Computed values

Within HSE12, Sr₂NiCu₃Si₂ (P3m1) is found to have a mean density of states in a window of roughly ±0.4 eV centred on E_F of 0.284 states/eV per atom.

Y substituting for Pd in VPd3 (Pm-3m) (1 in 24) was studied in HSE (remark: doubtful: the cells may be in different spin or electronic states, so their differences needn't come from the stated change), where its mean density of states in a window of roughly ±0.4 eV centred on E_F equals 0.294 states/eV per atom and its electron spin polarization in an energy window around E_F equals 30.92 %.

Within r²SCAN, a Sn_{Nb} center (site 1 of 4) in ordered Ta₀.₅Nb₀.₅N (P3m1) (8.33% Sn-doped) is found to have a mean density of states in a window of roughly ±0.4 eV centred on E_F of 0.209 states/eV per atom.

Within r²SCAN, an Ag_{Rh}⁰ center in Ca₂RhAgN (P4/mmm) (calculated in a cell of 30 atoms) is found to have a mean density of states in a window of roughly ±0.4 eV centred on E_F of 0.368 states/eV per atom.

LaGa₃ (P6₃/mmc) was studied in SCAN, where its mean density of states in a window of roughly ±0.4 eV centred on E_F equals 0.292 states/eV per atom.

Within r²SCAN, SrYCr₂O₈ (I-4m2) is found to have a mean density of states in a window of roughly ±0.4 eV centred on E_F of 0.362 states/eV per atom, an electron spin polarization in an energy window around E_F of 96.57 % and a highest spin moment of any atom of 0.554 μB.

A neutral Ge-on-Nb antisite (site 1 of 2) in Nb4GeSe8 (P-1) (26-atom cell) was studied in mBEEF, where its mean density of states in a window of roughly ±0.4 eV centred on E_F equals 0.391 states/eV per atom.

A v_{Al}⁰ center (12-fold site) in Nb₃CrAl₂C₂ (P3m1) (calculated in a cell of 32 atoms) was studied in HSE, where its mean density of states in a window of roughly ±0.4 eV centred on E_F equals 0.370 states/eV per atom.

Within HISS, Y3Mn2Ge7 (P2/m) is found to have a mean density of states in a window of roughly ±0.4 eV centred on E_F of 0.409 states/eV per atom.

Within vdW-DF-cx, a v_{Ca}⁰ center in Ca₂PdIn (P4/mmm) (calculated in a cell of 32 atoms) is found to have a mean density of states in a window of roughly ±0.4 eV centred on E_F of 0.485 states/eV per atom.

Within r²SCAN, RuCuAl₄ (P4/nbm) is found to have a mean density of states in a window of roughly ±0.4 eV centred on E_F of 0.389 states/eV per atom.

A neutral Pd vacancy in La2PdSi3 (Fmmm) (24-atom cell) was studied in r²SCAN, where its mean density of states in a window of roughly ±0.4 eV centred on E_F equals 0.451 states/eV per atom.

Within r²SCAN, a vanadium dopant on a Nb site (site 3 of 6) in Nb₁₄WPt (Cmmm) (on 1 of 28 sublattice sites) is found to have a mean density of states in a window of roughly ±0.4 eV centred on E_F of 1.006 states/eV per atom.

Within r2SCAN+SOC, Y₂GaSi₂ (P4/mbm) is found to have a mean density of states in a window of roughly ±0.4 eV centred on E_F of 0.338 states/eV per atom.

Within GGA-PBEsol, a v_{B}⁰ center in ZnB₂CrO₆ (R-3) (calculated in a cell of 40 atoms) is found to have a mean density of states in a window of roughly ±0.4 eV centred on E_F of 0.153 states/eV per atom, an electron spin polarization in an energy window around E_F of 99.89 %, a total magnetic moment per cell of 5 μB and a highest spin moment of any atom of 1.818 μB.

Within r2SCAN+D3(BJ), Bi substituting for Sb in AuInSb (F-43m) (1 in 8) is found to have a mean density of states in a window of roughly ±0.4 eV centred on E_F of 0.494 states/eV per atom.

A v_{Sr}⁰ center in Sr₂MgZn₄Si₃ (P-4m2) (calculated in a cell of 30 atoms) was studied in r2SCAN+SOC, where its mean density of states in a window of roughly ±0.4 eV centred on E_F equals 0.280 states/eV per atom.

A Cu_{Zn}⁰ center in Hf₃Cu₂Zn₃ (P-62m) (calculated in a cell of 24 atoms) was studied in HSE, where its mean density of states in a window of roughly ±0.4 eV centred on E_F equals 0.592 states/eV per atom.

Within HSE, Sc6RhAs2 (P31m) is found to have a mean density of states in a window of roughly ±0.4 eV centred on E_F of 0.769 states/eV per atom.

A Zn_{Al} center (site 1 of 2) in MnAl₃ (I4/mmm) (on 1 of 27 sublattice sites) was studied in HISS, where its mean density of states in a window of roughly ±0.4 eV centred on E_F equals 0.335 states/eV per atom, its electron spin polarization in an energy window around E_F equals -5.26 %, its total magnetic moment per cell equals 27.84 μB and its highest spin moment of any atom equals 3.749 μB.

Within r2SCAN+rVV10, a Mg_{Ni} center (site 2 of 2) in BaNi₄O₈ (R-3m) (on 1 of 8 sublattice sites) is found to have a mean density of states in a window of roughly ±0.4 eV centred on E_F of 0.279 states/eV per atom, an electron spin polarization in an energy window around E_F of 30.43 % and a total magnetic moment per cell of 1.976 μB.

Within r²SCAN, a v_{Al}⁰ center (site 2 of 3) in TiRh₄Al₃ (P4/mmm) (calculated in a cell of 32 atoms) is found to have a mean density of states in a window of roughly ±0.4 eV centred on E_F of 0.351 states/eV per atom.

A Fe_{Ti}⁰ center in Ti₃FeAl₃Si₂ (P31m) (calculated in a cell of 27 atoms) was studied in HSEsol (remark: doubtful: the cells may be in different spin or electronic states, so their differences needn't come from the stated change), where its mean density of states in a window of roughly ±0.4 eV centred on E_F equals 0.347 states/eV per atom.

Within GGA-PBEsol, Ca₅Cu₂Cd (I4/mcm) is found to have a mean density of states in a window of roughly ±0.4 eV centred on E_F of 0.703 states/eV per atom.

A v_{Ru}⁰ center in Y₂RuPt₃Ga₄ (P-4m2) (calculated in a cell of 40 atoms) was studied in EV93, where its mean density of states in a window of roughly ±0.4 eV centred on E_F equals 0.505 states/eV per atom.

A two-dimensional crystal of Hf₂TaS₃Te₃ was studied in r²SCAN, where its mean density of states in a window of roughly ±0.4 eV centred on E_F equals 0.403 states/eV per atom.

Within GGA-PBEsol, Pd substituting for Ag (site 1 of 4) in Ba3Ag8 (Immm) (1 in 24) (remark: doubtful: it relaxed to a cell whose proportions differ from the given one's by over 8%) is found to have a mean density of states in a window of roughly ±0.4 eV centred on E_F of 0.396 states/eV per atom.

Within r2SCAN+rVV10, a Lu_{Sn} center in manganese distannide (MnSn₂) (I4/mcm) (on 1 of 16 sublattice sites) is found to have a mean density of states in a window of roughly ±0.4 eV centred on E_F of 0.589 states/eV per atom, an electron spin polarization in an energy window around E_F of -31.66 %, a total magnetic moment per cell of 26.68 μB and a highest spin moment of any atom of 3.721 μB.

Within r²SCAN, CaNi4Sb2 (P42/mnm) is found to have a mean density of states in a window of roughly ±0.4 eV centred on E_F of 0.858 states/eV per atom.

Within r²SCAN, an O_{N} center in anti-ReO3-type trisodium nitride (on 1 of 8 sublattice sites) is found to have a mean density of states in a window of roughly ±0.4 eV centred on E_F of 0.160 states/eV per atom.

A v_{Ir}⁰ center (site 1 of 3) in La₂Ir₅B₄ (Fmmm) (calculated in a cell of 33 atoms) was studied in HSEsol, where its mean density of states in a window of roughly ±0.4 eV centred on E_F equals 0.195 states/eV per atom.

Within r2SCAN+rVV10+SOC, Hg substituting for Ga in Ti3Pt2Ga (P4/mmm) (1 in 4) is found to have a mean density of states in a window of roughly ±0.4 eV centred on E_F of 0.933 states/eV per atom.